Computed values

| Compound | Symmetry | Case | Functional | Remark | Formation energy [eV] |
|---|---|---|---|---|---|
| O6PbSrTe | P312 | neutral tellurium interstitial, relative to the pure elements, supercell of 27 atoms | HSE06 | - | 2.5 |
| ordered NbW0.5Mo1.5 | Cmmm | neutral niobium on the tungsten site, relative to the pure elements, supercell of 36 atoms | PBEsol | - | -0.2 |
| Ni2AuIn | P4/mmm | neutral Ni vacancy, 32-atom cell, from the pure elements | MACE-MPA-0 (machine-learned potential) | - | 0.3 |
| Pb3Se4Sn | I4/mmm | neutral hydrogen in an interstitial position, relative to the pure elements, supercell of 32 atoms | HSE06 | doubtful | 1.3 |
| ordered Mg0.5Cd0.5S0.75Se0.25 | Cmmm | neutral cadmium on the magnesium site, relative to the pure elements, supercell of 32 atoms | SevenNet-0 (machine-learned potential) | - | 1.6 |
| Sc3ZnO | Pm-3m | neutral Zn vacancy, 40-atom cell, from the pure elements | HSE06 | doubtful: it includes the strain energy of another functional's geometry | 4.3 |
| MgCuO2 | Cmme | neutral Cu vacancy, 32-atom cell, from the pure elements | PBEsol | - | 0.7 |
| NbSi2 | P3_112 | neutral nitrogen in an interstitial position, silicon-rich, 27 atoms/cell | PBEsol | - | 1.5 |
| Cd3Hg3S4Se2 | P3m1 | neutral sulfur-site vacancy (site 1 of 4), relative to the pure elements, supercell of 36 atoms | r2SCAN | - | 1.5 |
| NbMoS2Se2 | P-6m2 | neutral Mo vacancy, 24-atom cell, from the pure elements | PET-OMAD-S (machine-learned potential) | doubtful: it includes the strain energy of another functional's geometry | 5.3 |
| ordered In0.625Al0.375As0.75Sb0.25 | P1 | neutral antimony on the indium site (site 5 of 5), relative to the pure elements, supercell of 32 atoms | HSE06 | doubtful: it includes the strain energy of another functional's geometry | 2.2 |
| Ag9GaIn2 | P4/mmm | neutral indium interstitial, relative to the pure elements, supercell of 24 atoms | PBEsol | doubtful | 3.6 |
| Lu2O2S | P-3m1 | neutral oxygen interstitial, relative to the pure elements, supercell of 30 atoms | r2SCAN | - | -0.1 |
| HfFe4Ge2 | P42/mnm | neutral Hf-on-Fe antisite, 28-atom cell, from the pure elements | r2SCAN+rVV10 | doubtful: it includes the strain energy of another functional's geometry | 0.1 |
| Al3Ga4Sr2Zn | P-4m2 | neutral gallium-site vacancy (site 1 of 3), relative to the pure elements, supercell of 30 atoms | WC | doubtful: it includes the strain energy of another functional's geometry | 1.2 |
| CoFe2Pt | I-4m2 | neutral iron on the platinum site, relative to the pure elements, supercell of 36 atoms | PET-OMat-S (machine-learned potential) | - | 0.8 |